When Hf4BP3 (Pm-3m) is calculated with LDA (VWN), the density of states within about 0.2 eV of the Fermi level is 0.346 states/eV per atom. When monoclinic Sc2PdSi2 (C2/m) is calculated with DFT-PBEsol (remark: doubtful: the average over energy may be far from the value at the Fermi level itself, and can even change the other way), the density of states within about 0.2 eV of the Fermi level is 0.711 states/eV per atom.